First-principles data

With r²SCAN ΔSCF, we obtain for a La-on-Ca substitution in calcium fluoride CaF2 in #225 (charge +1, atom: Ca with 8 F at 2.31 to 2.40 Å, 3.9 Å from the defect) (remark: such values missed their lab check, which had only other elements) a Ca 2p core-level shift relative to the perfect crystal of 0.53 eV, an initial-state contribution to the Ca 2p core-level shift relative to the perfect crystal of 0.53 eV and a ΔE_B(Ca 2p) due to final-state effects (vs. the pristine host) of 0.00 eV.